Relaxed structures from a DFT study of interstitial N at the threading mixed (a+c) dislocation in AlN (P63mc)

They can include metastable forms and reference structures, such as a clean host or a free molecule. Learned potentials proposed many of the starting structures, and made any amorphous part.

The defect in the dipole's cell (Al336N337, charge -2, net moment 1 μB), relaxed in r2SCAN:
673
Lattice="18.421 -18.8895 1.8583 18.7425 18.8895 -2.6399 0 0 9.9566" pbc="T T T"
N 21.329 8.971 -1.515
N 22.919 11.642 -1.526
Al 27.484 7.226 -1.404
N 16.752 11.727 -1.422
N 19.867 11.685 -1.391
Al 25.945 9.841 -1.26
N 18.56 14.409 -1.177
N 21.611 14.365 -1.245
N 15.487 14.451 -1.154
Al 26.074 4.549 -1.061
Al 24.443 7.188 -1.082
Al 13.509 9.968 -1.134
Al 15.11 7.217 -0.991
Al 22.889 9.857 -0.986
Al 24.48 12.51 -1
Al 23.037 4.506 -0.862
Al 18.262 7.211 -0.877
Al 21.374 7.19 -0.909
Al 16.669 9.913 -0.905
Al 19.801 9.884 -0.868
N 17.358 17.148 -0.897
N 20.431 17.094 -0.935
Al 16.826 4.523 -0.803
Al 19.953 4.515 -0.781
Al 15.176 12.619 -0.825
Al 21.434 12.559 -0.791
Al 31.382 1.157 -0.71
Al 24.836 1.831 -0.726
Al 18.333 12.591 -0.74
Al 34.507 1.011 -0.63
Al 18.66 1.823 -0.599
Al 21.749 1.815 -0.637
Al 17.057 15.327 -0.479
Al 20.13 15.28 -0.525
N 31.927 4.713 -0.264
Al 18.937 18.007 -0.23
Al 9.441 0.46 -0.077
Al 33.413 3.686 -0.093
Al 28.599 -3.489 -0.017
N 7.092 4.412 -0.026
Al 6.561 0.779 0.059
Al 3.508 0.866 0.077
N 30.564 -4.229 0.228
Al 13.169 -3.683 0.232
N 28.97 4.648 0.331
N 8.825 7.089 0.274
Al 5.431 3.537 0.385
N 10.39 9.876 0.39
Al 30.397 -6.199 0.513
N 10.375 4.273 0.474
N 27.442 7.239 0.479
N 8.732 -4.679 0.646
Al 8.62 3.442 0.595
N 11.964 7.12 0.645
N 25.905 9.869 0.625
Al 11.766 -6.384 0.713
Al 30.563 3.894 0.686
Al 7.19 6.208 0.682
N 7.185 -7.291 0.804
N 26.058 4.538 0.82
N 24.421 7.195 0.805
N 13.521 9.962 0.783
Al 29.022 6.388 0.906
N 15.127 7.199 0.919
N 22.864 9.876 0.906
N 24.43 12.552 0.887
Al 10.255 -9.035 0.982
Al 10.282 -3.883 1.015
N 32.716 -1.568 1.02
N 27.93 1.929 1.042
N 13.67 4.418 0.959
N 23.04 4.498 1.031
Al 10.362 6.139 1.03
N 18.272 7.206 1.026
N 21.371 7.192 0.987
N 16.676 9.924 1.001
N 19.794 9.897 1.031
N 16.845 4.499 1.104
N 19.966 4.503 1.119
Al 27.477 8.99 1.051
N 21.398 12.59 1.105
N 15.162 12.663 1.064
Al 8.753 -6.428 1.215
N 5.852 -4.589 1.187
Al 32.376 -3.413 1.186
N 31.416 1.311 1.196
N 24.842 1.816 1.17
Al 11.934 8.998 1.186
N 18.311 12.617 1.158
N 29.554 -0.618 1.277
N 34.515 1.035 1.276
N 12.489 1.62 1.32
N 15.587 1.77 1.302
N 18.677 1.805 1.302
N 21.762 1.801 1.262
Al 25.99 6.322 1.304
N 23.548 -0.899 1.446
N 26.609 -0.843 1.383
Al 27.642 3.721 1.369
Al 13.551 6.275 1.416
Al 24.419 8.966 1.38
N 20.064 15.319 1.37
N 16.962 15.364 1.406
N 7.807 -1.977 1.505
N 17.405 -0.912 1.546
N 20.477 -0.903 1.491
Al 12.148 3.454 1.531
Al 22.933 6.294 1.539
Al 15.064 9.046 1.491
Al 13.475 11.824 1.533
N 4.753 -1.843 1.625
N 11.309 -1.332 1.627
N 14.33 -0.989 1.625
Al 24.615 3.621 1.61
Al 16.707 6.324 1.601
Al 19.838 6.309 1.634
Al 18.225 9.013 1.606
Al 21.342 8.98 1.568
Al 22.929 11.639 1.563
N 22.322 -14.395 1.707
N 19.211 -14.343 1.728
Al 7.406 -3.758 1.745
N 19.195 -3.609 1.719
N 22.265 -3.616 1.668
N 25.351 -3.592 1.662
Al 34.314 -0.79 1.685
Al 15.308 3.594 1.71
Al 21.541 3.608 1.73
Al 16.696 11.729 1.665
Al 19.847 11.681 1.687
N 18.883 18.049 1.666
N 20.898 -6.322 1.835
N 24.007 -6.332 1.842
N 16.146 -3.63 1.847
Al 31.316 -0.566 1.772
N 9.411 0.488 1.786
Al 26.45 0.986 1.793
Al 29.552 1.305 1.827
Al 18.438 3.619 1.762
N 33.397 3.751 1.778
Al 21.578 14.348 1.837
Al 15.266 14.455 1.789
N 16.156 -14.28 1.888
N 20.922 -11.696 1.858
N 24.066 -11.747 1.907
N 19.412 -9 1.939
N 22.523 -9.033 1.899
N 17.818 -6.308 1.94
N 28.49 -3.493 1.854
N 6.566 0.815 1.949
Al 20.255 0.909 1.942
Al 23.345 0.915 1.884
Al 18.486 14.388 1.889
Al 18.852 -17.974 1.969
N 17.83 -11.653 1.968
N 25.667 -9.049 2.005
N 27.142 -6.299 1.957
Al 4.43 -3.652 2.009
Al 14.111 0.843 2
N 3.524 0.892 1.976
Al 17.174 0.904 1.973
Al 33.022 1.972 2.02
N 16.337 -8.979 2.123
N 13.141 -3.758 2.098
Al 22.05 -1.801 2.124
Al 25.133 -1.77 2.09
Al 28.21 -1.642 2.057
Al 20.387 17.072 2.138
Al 20.732 -15.301 2.218
N 14.778 -11.599 2.247
N 14.766 -6.343 2.177
Al 18.979 -1.8 2.177
Al 11.169 0.53 2.172
Al 17.302 17.126 2.182
Al 17.667 -15.258 2.303
Al 20.757 -4.513 2.332
Al 23.842 -4.509 2.312
Al 26.94 -4.468 2.349
Al 15.92 -1.821 2.268
Al 9.482 -1.472 2.331
Al 6.358 -1.019 2.29
N 5.451 3.566 2.293
Al 19.367 -12.589 2.446
Al 22.466 -12.624 2.412
Al 22.465 -7.224 2.448
N 30.375 -6.234 2.393
Al 17.707 -4.508 2.43
Al 12.884 -1.97 2.392
Al 3.268 -0.928 2.361
Al 20.966 -9.913 2.49
Al 24.087 -9.94 2.522
N 13.265 -8.98 2.451
Al 19.376 -7.209 2.499
Al 25.597 -7.213 2.53
N 8.631 3.438 2.483
N 30.435 3.674 2.456
Al 16.311 -12.549 2.642
Al 17.888 -9.89 2.609
N 11.715 -6.351 2.591
Al 14.702 -4.556 2.645
Al 8.192 1.601 2.647
N 7.21 6.213 2.591
N 11.727 -11.606 2.674
Al 27.24 -9.95 2.718
Al 16.33 -7.208 2.682
Al 30.259 -4.362 2.732
Al 5.115 1.74 2.662
Al 2.032 1.795 2.675
Al 28.746 -7.147 2.803
N 10.152 -3.668 2.784
Al 31.962 4.579 2.814
N 28.972 6.32 2.786
Al 14.84 -9.859 2.881
N 10.206 -9.006 2.863
N 27.434 8.954 2.933
Al 13.292 -7.221 3.011
Al 7.094 4.375 3.039
N 10.416 6.127 2.952
Al 13.31 -12.471 3.056
N 8.697 -6.371 3.094
Al 11.706 -4.567 3.11
N 32.143 -3.474 3.065
N 11.969 8.978 3.104
N 27.542 3.646 3.236
N 25.938 6.29 3.189
Al 11.788 -9.869 3.271
N 13.581 6.248 3.327
Al 8.797 7.087 3.341
N 24.386 8.948 3.268
N 12.137 3.452 3.426
N 22.895 6.272 3.433
N 15.12 8.992 3.398
N 13.758 11.733 3.369
Al 10.267 -7.264 3.459
N 24.548 3.587 3.503
Al 29.142 4.552 3.473
N 16.715 6.294 3.507
N 19.82 6.29 3.534
N 18.24 9.005 3.508
N 21.331 8.971 3.463
Al 10.356 9.951 3.469
N 22.924 11.642 3.452
N 7.301 -3.67 3.61
N 34.242 -0.776 3.562
N 31.295 -0.57 3.645
N 15.289 3.566 3.617
N 21.494 3.579 3.629
Al 10.422 4.314 3.561
Al 27.504 7.199 3.573
N 16.797 11.746 3.568
N 19.88 11.688 3.585
N 26.369 0.957 3.697
N 29.466 1.228 3.691
N 18.408 3.589 3.667
Al 11.946 7.16 3.701
Al 25.952 9.831 3.718
N 21.613 14.367 3.729
N 15.443 14.525 3.728
Al 8.85 -4.637 3.765
N 20.205 0.876 3.842
N 23.283 0.882 3.785
Al 13.528 9.987 3.845
N 18.568 14.415 3.786
N 18.866 -17.95 3.872
Al 7.232 -7.274 3.904
N 4.357 -3.604 3.898
N 28.12 -1.621 3.93
N 14.084 0.803 3.896
N 17.136 0.868 3.872
N 33.009 2.02 3.89
Al 26.085 4.55 3.915
Al 24.448 7.186 3.897
N 21.991 -1.833 4.025
N 25.066 -1.799 3.995
N 11.15 0.556 4.046
Al 13.645 4.468 4.019
Al 15.114 7.207 3.987
Al 22.892 9.856 3.991
Al 24.486 12.507 3.977
N 20.427 17.103 4.039
N 20.748 -15.277 4.121
N 18.927 -1.835 4.075
Al 32.629 -1.695 4.072
Al 23.036 4.51 4.116
Al 18.262 7.212 4.099
Al 21.375 7.192 4.069
Al 16.665 9.924 4.058
Al 19.804 9.887 4.106
Al 15.2 12.654 4.101
N 17.351 17.184 4.086
N 17.673 -15.232 4.197
N 20.697 -4.54 4.229
N 23.754 -4.538 4.214
N 26.771 -4.502 4.216
N 15.874 -1.863 4.163
N 9.425 -1.372 4.23
N 6.3 -0.964 4.191
Al 27.873 1.982 4.155
Al 16.826 4.519 4.175
Al 19.951 4.516 4.197
Al 18.357 12.597 4.237
Al 21.443 12.561 4.185
N 19.362 -12.572 4.342
N 22.472 -12.606 4.314
N 22.421 -7.241 4.348
Al 5.858 -4.609 4.285
N 17.65 -4.541 4.322
N 12.864 -2.027 4.27
N 3.211 -0.881 4.259
Al 34.462 0.977 4.35
Al 31.335 1.259 4.252
Al 21.738 1.819 4.341
Al 24.811 1.847 4.254
N 20.95 -9.911 4.388
N 24.082 -9.945 4.427
N 19.335 -7.223 4.394
N 25.521 -7.236 4.434
Al 29.55 -0.554 4.37
Al 12.49 1.691 4.391
Al 15.57 1.802 4.377
Al 18.655 1.824 4.38
Al 20.141 15.286 4.446
N 16.294 -12.528 4.527
N 17.86 -9.886 4.5
N 14.633 -4.596 4.528
N 29.71 -4.385 4.458
Al 23.514 -0.877 4.527
Al 26.551 -0.775 4.488
N 8.141 1.663 4.538
Al 17.092 15.345 4.454
Al 17.37 -17.041 4.593
N 27.24 -9.995 4.63
N 28.535 -7.261 4.613
N 16.277 -7.227 4.57
Al 7.749 -2.048 4.604
Al 17.387 -0.888 4.626
Al 20.452 -0.885 4.571
N 1.988 1.837 4.574
N 5.074 1.788 4.561
Al 22.22 -3.6 4.75
Al 28.168 -3.374 4.659
Al 4.714 -1.872 4.702
Al 11.278 -1.21 4.723
Al 14.315 -0.946 4.702
N 31.85 4.657 4.677
Al 19.24 -14.381 4.813
Al 22.34 -14.424 4.782
N 14.794 -9.874 4.766
Al 19.173 -3.595 4.802
Al 25.256 -3.578 4.76
Al 18.94 18.018 4.75
N 13.256 -12.513 4.927
Al 20.934 -11.711 4.938
N 13.231 -7.252 4.894
Al 20.881 -6.313 4.914
Al 23.963 -6.318 4.918
Al 16.141 -3.608 4.935
Al 9.438 0.46 4.902
Al 33.386 3.688 4.885
Al 16.203 -14.33 4.981
Al 24.063 -11.756 4.977
Al 19.42 -9.003 5.021
Al 22.518 -9.031 4.972
Al 17.819 -6.302 5.026
Al 27.075 -6.272 5.027
N 11.618 -4.649 4.976
Al 6.556 0.78 5.037
N 7.094 4.416 4.955
Al 17.858 -11.675 5.054
Al 25.654 -9.036 5.064
Al 3.499 0.866 5.055
N 11.74 -9.9 5.152
Al 16.358 -8.989 5.214
Al 13.166 -3.685 5.212
N 10.209 -7.3 5.338
Al 14.784 -6.33 5.274
N 29.049 4.545 5.338
N 8.834 7.104 5.261
Al 14.821 -11.646 5.35
Al 5.43 3.538 5.364
N 27.459 7.208 5.448
N 10.415 9.956 5.402
Al 13.305 -9.005 5.546
N 10.377 4.277 5.454
N 8.732 -4.683 5.624
Al 8.621 3.445 5.574
N 11.965 7.133 5.621
N 25.915 9.857 5.601
Al 11.766 -6.389 5.692
Al 7.195 6.216 5.661
Al 11.792 -11.655 5.781
N 7.19 -7.297 5.783
Al 30.619 3.662 5.82
N 26.075 4.523 5.798
N 24.431 7.187 5.784
N 13.533 9.961 5.768
N 13.669 4.42 5.937
Al 29.04 6.321 5.865
N 15.129 7.196 5.902
N 22.871 9.871 5.883
N 24.439 12.546 5.864
Al 10.262 -9.045 5.963
Al 10.282 -3.888 5.992
N 32.761 -1.537 5.97
N 31.219 1.809 6.022
N 27.927 1.881 6.047
N 23.045 4.494 6.01
Al 10.366 6.145 6.007
N 18.275 7.202 6.004
N 21.375 7.188 5.965
Al 27.486 8.965 6.023
N 16.684 9.918 5.971
N 19.801 9.891 6.008
N 15.249 12.718 6.035
N 16.846 4.497 6.083
N 19.968 4.501 6.097
N 18.347 12.616 6.145
N 21.414 12.586 6.083
Al 8.756 -6.432 6.193
N 5.853 -4.59 6.164
N 29.546 -0.624 6.246
N 21.759 1.799 6.241
N 24.839 1.81 6.155
Al 11.945 9.007 6.156
Al 29.796 -4.601 6.266
N 34.458 1.093 6.254
N 12.488 1.621 6.299
N 15.586 1.77 6.28
N 18.675 1.804 6.281
Al 27.66 3.682 6.346
Al 26.003 6.308 6.281
Al 13.557 11.832 6.29
N 20.131 15.325 6.343
N 23.532 -0.901 6.425
N 26.581 -0.847 6.382
Al 13.55 6.277 6.394
Al 24.427 8.959 6.357
N 17.147 15.375 6.359
N 17.325 -17.005 6.489
N 28.2 -3.504 6.526
Al 32.674 -3.304 6.519
N 7.806 -1.977 6.482
N 17.401 -0.913 6.525
N 20.47 -0.904 6.47
Al 12.149 3.455 6.51
Al 22.938 6.29 6.516
Al 15.077 9.038 6.457
Al 21.349 8.974 6.545
Al 22.941 11.632 6.541
N 4.752 -1.841 6.602
N 11.308 -1.331 6.605
N 14.328 -0.99 6.604
Al 34.296 -0.728 6.649
Al 24.622 3.616 6.59
Al 16.71 6.321 6.579
Al 19.841 6.307 6.612
Al 18.233 9.007 6.58
Al 16.739 11.709 6.623
N 18.931 18.062 6.647
N 22.319 -14.396 6.686
N 19.201 -14.349 6.708
Al 7.409 -3.759 6.721
N 19.186 -3.611 6.699
N 22.242 -3.618 6.652
N 25.288 -3.601 6.668
Al 15.308 3.594 6.688
Al 18.439 3.618 6.742
Al 21.543 3.607 6.709
Al 19.87 11.668 6.668
N 20.919 -11.699 6.837
N 20.894 -6.325 6.816
N 24.001 -6.335 6.828
N 16.142 -3.632 6.827
N 30.861 -3.257 6.811
N 9.41 0.489 6.765
Al 26.446 0.974 6.794
Al 29.585 1.191 6.793
N 33.37 3.808 6.77
Al 21.618 14.343 6.818
Al 18.834 -17.982 6.949
N 16.142 -14.285 6.866
N 17.824 -11.657 6.945
N 24.068 -11.746 6.887
N 19.409 -9.003 6.917
N 22.523 -9.036 6.877
N 17.814 -6.312 6.92
Al 31.083 -1.38 6.866
N 6.564 0.816 6.927
Al 20.253 0.909 6.922
Al 23.341 0.913 6.866
Al 15.641 14.417 6.924
Al 18.6 14.381 6.878
N 25.672 -9.041 6.979
N 27.16 -6.267 6.97
Al 4.435 -3.652 6.984
Al 28.183 -1.718 6.997
Al 14.11 0.842 6.979
N 3.518 0.895 6.954
Al 17.172 0.904 6.952
Al 32.925 2.028 6.978
N 16.33 -8.987 7.102
N 13.14 -3.759 7.077
Al 22.042 -1.803 7.108
Al 25.112 -1.777 7.076
Al 11.169 0.53 7.149
Al 20.421 17.073 7.12
Al 20.726 -15.303 7.196
N 14.762 -11.619 7.231
N 14.763 -6.346 7.157
Al 15.918 -1.822 7.247
Al 18.975 -1.801 7.157
Al 17.372 17.133 7.153
Al 17.651 -15.269 7.278
Al 20.745 -4.516 7.314
Al 23.813 -4.518 7.305
Al 9.483 -1.474 7.309
Al 6.359 -1.019 7.267
Al 3.27 -0.926 7.337
N 5.451 3.57 7.271
Al 19.362 -12.593 7.424
Al 22.466 -12.623 7.39
N 13.26 -8.987 7.428
Al 22.464 -7.229 7.427
Al 17.702 -4.511 7.41
Al 26.905 -4.443 7.374
Al 12.883 -1.97 7.37
Al 20.965 -9.916 7.467
Al 24.092 -9.936 7.495
Al 19.374 -7.212 7.477
Al 25.612 -7.212 7.496
N 8.632 3.441 7.462
Al 16.306 -12.555 7.622
Al 17.885 -9.894 7.587
N 11.714 -6.354 7.57
N 30.413 -5.888 7.622
Al 14.7 -4.558 7.624
Al 8.191 1.603 7.625
Al 5.113 1.743 7.64
N 30.427 3.819 7.612
N 7.216 6.224 7.569
N 11.723 -11.619 7.654
Al 27.253 -9.92 7.68
Al 16.327 -7.213 7.66
Al 2.026 1.8 7.652
N 28.94 6.379 7.745
N 10.209 -9.014 7.842
Al 28.841 -7.053 7.764
N 10.155 -3.67 7.76
Al 31.966 4.67 7.828
Al 14.831 -9.872 7.858
N 10.419 6.133 7.929
N 27.424 8.971 7.908
Al 13.286 -12.528 8.019
Al 13.29 -7.226 7.99
Al 7.095 4.38 8.016
N 8.7 -6.375 8.071
Al 11.706 -4.569 8.088
N 11.982 8.969 8.072
N 27.527 3.64 8.213
N 25.934 6.29 8.171
N 24.383 8.95 8.246
N 13.601 11.791 8.231
Al 11.787 -9.884 8.252
N 13.583 6.251 8.304
Al 8.802 7.098 8.316
Al 10.268 -7.271 8.437
Al 31.105 -4.194 8.42
N 32.762 -3.307 8.426
N 12.137 3.456 8.404
Al 29.062 4.643 8.434
N 22.894 6.268 8.411
N 15.108 9.023 8.369
N 34.348 -0.703 8.542
N 24.549 3.576 8.482
Al 10.42 4.315 8.538
N 16.712 6.303 8.485
N 19.82 6.289 8.512
N 18.238 9.004 8.484
Al 10.375 9.912 8.453
N 7.311 -3.672 8.585
N 31.316 -0.672 8.602
N 15.291 3.568 8.595
N 18.408 3.59 8.645
N 21.496 3.576 8.608
Al 8.856 -4.64 8.743
N 26.413 0.924 8.693
N 29.525 1.201 8.693
Al 11.949 7.151 8.685
N 20.214 0.874 8.822
N 23.301 0.874 8.766
N 18.849 -17.939 8.852
Al 7.24 -7.284 8.88
N 4.382 -3.604 8.874
N 28.239 -1.776 8.922
N 14.087 0.805 8.874
N 17.14 0.869 8.851
N 32.994 2.014 8.873
N 22.017 -1.835 9.008
N 25.113 -1.813 8.976
N 11.153 0.556 9.023
Al 13.647 4.469 8.999
N 20.745 -15.273 9.098
N 15.88 -1.862 9.142
N 18.939 -1.834 9.055
Al 32.81 -1.571 9.112
Al 27.91 1.982 9.11
N 17.663 -15.219 9.172
N 20.729 -4.538 9.211
N 23.842 -4.536 9.206
N 12.867 -2.025 9.248
N 9.431 -1.374 9.209
N 6.31 -0.965 9.169
N 3.233 -0.878 9.236
N 19.364 -12.567 9.319
N 22.475 -12.602 9.292
N 22.453 -7.234 9.329
Al 5.874 -4.614 9.263
N 17.663 -4.538 9.301
N 27.056 -4.464 9.304
N 20.956 -9.906 9.366
N 24.093 -9.935 9.404
N 19.348 -7.218 9.372
N 25.61 -7.225 9.407
Al 26.634 -0.841 9.45
Al 29.574 -0.598 9.365
Al 12.492 1.692 9.369
Al 15.573 1.803 9.355
N 16.298 -12.513 9.508
N 17.865 -9.88 9.478
N 16.285 -7.219 9.547
N 14.638 -4.592 9.506
Al 20.468 -0.888 9.549
Al 23.548 -0.886 9.506
N 8.144 1.663 9.516
N 5.08 1.788 9.539
Al 17.347 -17.023 9.565
N 27.261 -9.956 9.596
Al 7.756 -2.05 9.582
Al 17.394 -0.888 9.604
N 2.001 1.843 9.551
N 14.799 -9.854 9.741
N 28.826 -7.138 9.692
Al 22.268 -3.604 9.728
Al 25.385 -3.577 9.733
Al 4.73 -1.874 9.681
Al 11.282 -1.209 9.702
Al 14.319 -0.946 9.68
Al 19.238 -14.377 9.789
Al 22.339 -14.421 9.76
Al 19.192 -3.595 9.78
N 13.258 -12.461 9.898
Al 20.937 -11.708 9.916
N 13.233 -7.244 9.872
Al 20.9 -6.312 9.893
Al 24.01 -6.321 9.897
Al 16.149 -3.606 9.912
Al 16.199 -14.314 9.959
Al 24.065 -11.751 9.955
Al 17.864 -11.667 10.033
Al 19.426 -8.998 9.999
Al 22.525 -9.028 9.953
Al 17.828 -6.298 10.003
Al 27.161 -6.279 10.028
N 11.618 -4.644 9.954
N 11.738 -9.88 10.132
Al 25.659 -9.035 10.052
Al 16.364 -8.98 10.19
Al 14.828 -11.62 10.318
N 10.207 -7.292 10.316
Al 14.788 -6.326 10.25
Al 13.307 -8.995 10.523
Al 11.779 -11.634 10.747
N 17.348 -16.981 11.464
